HSE06 run on Ir-Zn compound Ir3Zn (I4/mmm, No. 139), Ag incorporated on the Zn sublattice, site fraction 1/8 finished: substitution energy E_sub = 2.13 eV
LDA run on tin germanide (Sn5Ge7) (P3, No. 143), P incorporated on the Ge sublattice (next to 1 Ge and 3 Sn), site fraction 1/21 finished: electronic density of states near the Fermi level (within about 0.4 eV) = 0.177 states/eV per atom